DFT results

- a-InGaZnO4, O atom (bonded to 2 In, 1 Ga and 1 Zn; 3.08 Å from the defect) at interstitial H (charge +1; as a hydroxyl; nearest metals In at 2.4 Å, Zn at 2.5 Å, Zn at 2.6 Å, In at 2.6 Å and Ga at 2.7 Å): LAK on r²SCAN geometries (remark: such values missed their lab check; a learned potential made the glass) NQCC C_Q for ¹⁷O 3.14 MHz
- Ta (space group Im-3m, No. 229), self-supporting film (orientation (110), thickness 0.23 nm), 1-atom-thick layer: r²SCAN N(EF) 1.66 states/(eV atom)
- porous OSG (SiCOH) with CH3/Si = 2/3 (Si27C18O45H54 cell), reaction Si-CH3 + HF → Si-F + CH4 of one molecule with one Si-CH3 bond, site selected for a low-lying product state, Si–C distance 1.84 Å, first shell of 3 O and 1 C for the attacked Si, 3 H and 1 Si for the leaving C, Si–C–neighbor angles 109°, 111°, 113°: r²SCAN+rVV10 (remark: the glass is a bond-switching model) change in zero-point energy on forming the prereaction complex from the gas-phase molecule and the empty glass 0.08 eV, ΔE_ZPE at the TS (vs. free gas + empty glass) -0.02 eV, reaction zero-point correction ΔZPE (vs. free gas and empty glass, by-product outgassed) 0.04 eV
- Ag adatom on Ir(111): r²SCAN+rVV10 (remark: this method missed its lab check on metal adatoms) atomic adsorption energy with respect to the isolated atom (negative means binding) -2.961 eV
- Ti(cyclo[CCHCHCHCHCH]) adsorbed on Si/Ti-terminated Ti5Si3(0001): rev-vdW-DF2 (remark: the program warned about an electronic state) adsorption-induced work function change at a coverage of one adsorbate per 1.44 nm² -0.54 eV, top harmonic vibrational frequency of the adsorbed species 3095 cm-1
- third transition state in the aqueous cleavage of the Si-N bond of SiF3-N(SiH3)2 (a cluster model of silicon nitride) by water (helped by F⁻), 3 further explicit waters, etchant at 1 mol/L, associative path; at this point: 2 H transfers: B3LYP-D4/C-PCM Si–N distance to the leaving group 1.843 Å, magnitude of the imaginary vibrational frequency 533 cm-1
- vacuum-separated ZrO2 (001) slab containing 6 cation planes and constructed from the non-centrosymmetric orthorhombic structure (space group Pca2_1), polar axis c, with 1 × (O added as a peroxide) on each face per 27 Å² cell, faces named by its polarization as cut: r²SCAN on r²SCAN+rVV10 geometries (remark: not checked against measurements; the film left that phase as it relaxed, and what it became depends on the search) slab energy in excess of the bulk crystal and free O2 at 0 K, divided by the total area of both surfaces 1.546 J m⁻², energy with respect to the bulk monoclinic (P21/c) phase and isolated O2 at 0 K 479.3 meV per cation, difference in vacuum energy level, positively poled face minus negatively poled face -0.12 eV
- addition reaction MoO2Br2 + N2H4 → MoO(NH2NH)(OH)Br2 in the gas phase: ωB97M-V//ωB97X-D3(BJ) Eckart tunneling coefficient of the highest-lying transition state at 100 °C 6.3, Eckart tunneling coefficient of the highest-lying transition state at 200 °C 2.8, Eckart tunneling coefficient of the highest-lying transition state at 300 °C 2, Eckart tunneling coefficient of the highest-lying transition state at 400 °C 1.6
- adsorbed NH2 + adsorbed O → adsorbed NH + adsorbed OH on Si-terminated tetragonal WSi2(112): rev-vdW-DF2 (remark: this method missed its lab check; the surface itself rearranges) activation barrier from reactants adsorbed at infinite separation 1.15 eV
- formation of C2H4* and an adsorbed hydrogen atom from C2H5* on silicon-terminated C49-type TiSi2(021) (Miller indices for a < c < b): RPBE//rev-vdW-DF2 (remark: not checked against measurements) reaction energy with each species adsorbed separately 0.50 eV
- N2 adsorbed on Co/Si-terminated CoSi2(110): rev-vdW-DF2 (remark: this method missed its lab check) adsorption energy ΔE_ads (exothermic negative) -0.66 eV, formation energy relative to NH3(g) and H2(g) 1.03 eV
- Cu(100)-supported Au5 cluster, most favorable stacked or standing-up configuration: r²SCAN+rVV10 smallest Au-Au separation within the cluster 2.69 Å, shortest distance to a surface Cu atom 2.48 Å, net atomic charge summed over the cluster, Bader method -1.26 e, cluster net spin magnetic moment from Hirshfeld analysis 0.0 μB, cluster adhesion energy referenced to the unrelaxed gas-phase cluster in its supported shape (positive means bound) 10.94 eV
- adlayer of chd on Ru/Si-terminated CsCl-type RuSi(110), 1.7 nm² cell, chd: 1,3-cyclohexadiene: r²SCAN+rVV10//rev-vdW-DF2 (remark: not checked against measurements; at best metastable in rev-vdW-DF2; a forced packing, past saturation) E_ads per adsorbate at 4.1 nm⁻² (average, negative = bound) -0.32 eV
- rutile TiO2 with 2 Al for Ti and 1 O vacancy in 16 formula units, lowest arrangement found, (100) film at -2% biaxial strain, space group Cm, the ideal rutile cell's axes, single domain at 0 K and fixed strain: LDA (remark: the same calculation in r2SCAN+rVV10 missed its lab check; the rutile cell can't hold a distortion that may lower it; r2SCAN+rVV10 missed a lab check of how strain shifts anatase's soft mode; undoped rutile TiO2 comes out much too soft) out-of-plane induced polarization at 1 MV/cm (softer sense) 6.14 μC/cm2, dielectric energy storage density under 1 MV/cm perpendicular to the film for the softer field sign 3.02 J/cm³
- wurtzite-type AlN with zinc substituted on 8.33% and hafnium on 8.33% of the cation sites, (0001) thin film under +2% biaxial strain, one quasirandom Al40Zn4Hf4N48 supercell: r²SCAN+rVV10 effective CN of N 3.9, average bond distance of N to its bonded neighbors 1.930 Å
- Rh (space group Fm-3m, No. 225), P–vacancy complex, P neighboring 12 Rh, incl. vacancy formation, μ_P from PH3 with H2 as product: PBEsol on rescaled r²SCAN geometries (remark: not checked against measurements) solution energy without ZPE correction -0.46 eV